Calculated properties

crystal; functional; remark; result
film of B3 BeTe(110) on tetragonal InGaP2(100) [zincblende (110)], coincidence cell 3; r2SCAN+rVV10 with HSE06 band edges; this method missed its lab check; "valence band offset ΔEv (positive if lower in InGaP2) -0.01 eV; conduction band offset ΔEc (positive if lower in InGaP2) 0.60 eV"
ScPt3 contact to β-Ga2O3(100); DFT (r2SCAN); -; interface energy E_int 0.57 J/m2
PbZrxTi1−xO3 (x = 0.5)/LaGaxIn1−xO3 (x = 0.5), (001) orientation, at the in-plane lattice constant of PrScO3; a dielectric-dependent hybrid + SOC; -; "valence band offset ΔEv (positive if lower in LaGa0.5In0.5O3) 1.077 eV; computed energy gap of PbZr0.5Ti0.5O3 3.159 eV; computed energy gap of LaGa0.5In0.5O3 5.270 eV"
amorphous ZrO2 on monolayer MoS2; dielectric-dependent PBE0; "a learned potential made the glass; this method failed its lab check"; computed Eg (insulator) 5.448 eV